Q: What does rev-vdW-DF2 give for cleavage of fluorine from surface-bound SiFI2, with SiI2 and F both staying adsorbed, on C54-TiSi2(111) terminated by silicon (remark: not checked against measurements)?
A: The energy of reaction with all species adsorbed separately is 0.25 eV.

Q: What does r²SCAN+rVV10 give for wurtzite Al$_{0.67}$Sc$_{0.33}$N alloyed with Lu at 2.08% of the cation sites (stress-free, one quasi-random Al31Sc16LuN48 cell)?
A: The density ρ is 3.581 g/cm³, the effective frequency of polar phonons polarized perpendicular to c is 610 cm^-1 and the effective polar phonon frequency parallel to c is 490 cm^-1.

Q: What does r2SCAN give for a Ga atom (neighbours O at 1.85, 1.92, 1.92 and 1.95 Å; H at 1.90 Å; nearest metal In at 2.99 Å; 1.9 Å from the defect) at interstitial H (charge -1; as H on metal; nearest metals Ga at 1.9 Å, In at 2.0 Å, Zn at 2.5 Å, In at 3.0 Å and In at 3.1 Å) in amorphous In-Ga-Zn-O (In:Ga:Zn = 2:1:1) (remark: not checked against measurements; a learned potential made the glass; usually not the lowest form at this charge; without the cell's charged background, about 0.2 eV higher per unit of positive charge; with the core hole its sign may differ)?
A: The Ga 1s BE shift (initial state only) vs. mean Ga BE of the defect-free film is 0.28 eV and the defect-induced initial-state shift in the Ga 1s binding energy of the same atom is -0.18 eV.

Q: What does r2SCAN give for an O atom (bonded to 1 In and 3 Zn; 2.44 Å from the defect) at interstitial H (charge -1; as a hydroxyl; nearest metals Zn at 2.4 Å, Zn at 2.4 Å, Zn at 2.6 Å, Zn at 2.8 Å and Zn at 2.9 Å) in amorphous In-Zn-O with In:Zn = 1:5 (remark: such values missed their lab check; a learned potential made the glass; it may ionize in a larger cell; metals trap two of the electrons, and in HSE06 such forms are almost never as stable as charge +1; includes a lasting rearrangement of the glass; the sign means little, as η is near 1)?
A: The ¹⁷O NMR quadrupolar coupling parameter C_Q is -2.39 MHz and the quadrupole asymmetry parameter η is 0.93.

Task: estimate the r²SCAN+rVV10 result for a zero-bias MIM junction of FE Hf$_{0.5}$Zr$_{0.5}$O$_{2}$(001) (Pca2_1) with Mo(110) on both sides (8 cation planes thick, ordered alloy, bcc Mo strained to fit the film, abrupt single-domain model, polarization counted from cubic fluorite, with Y in place of all the outermost cations and 1/2 O removed for each outermost cation at its top interface, polarized toward the top interface) (remark: not checked against measurements).
Answer: top-contact Schottky barrier for electrons minus that of the stoichiometric contact -0.55 eV

Q: What does r2SCAN give for a Ga atom (bonded to 5 O; 3.86 Å from the defect) at interstitial H (charge +1; as a hydroxyl; nearest metals Ga at 2.5 Å, Ga at 2.5 Å, In at 2.7 Å, In at 2.7 Å and In at 3.0 Å) in InGaZnO$_{4}$ (amorphous, quench rate = 3 K/ps) (remark: not checked against measurements; a learned potential made the glass; without the cell's charged background, about 0.2 eV higher per unit of positive charge; with the core hole its sign may differ)?
A: The Ga 1s BE shift (initial state only) vs. mean Ga BE of the defect-free film is -0.04 eV and the defect-induced initial-state shift in the Ga 1s binding energy of the same atom is 0.02 eV.

Q: What does CCSD(T)//ωB97X-D3(BJ) give for the gas-phase dissociative electron attachment e⁻ + PO(OH) → PO + OH⁻ (remark: not checked against measurements)?
A: The thermodynamic threshold energy at 0 K is 2.94 eV.

Q: What does r²SCAN+rVV10 give for an N atom (in H3N2; bonded to H and N, and to 2 Mo of the surface) of the adsorbed product of the step N2H4 → NHNH2* + H* (N2H4 dissociates at a bond to H) on pristine molybdenum (110) substrate (coverage 0.89 per nm²) (remark: the product may have lower forms)?
A: The interatomic distance between bonded N and H atoms is 1.02 Å, the d_N-N is 1.45 Å, the minimum adsorbate–substrate bond length d(N–Mo) is 2.13 Å, the longest N–Mo bond length to the surface is 2.21 Å and the vertical distance above the highest heavy atom of the adsorbate-free surface is 1.7 Å.